| Compound | Space group | System | Functional | Substitutional energy [eV] |
|---|---|---|---|---|
| Mg3RuSc2 | #123 | Ca incorporated on the Mg sublattice (Ca_{Mg}) (next to 12 Mg), sublattice concentration 1/27 | r²SCAN+rVV10 | 0.25 |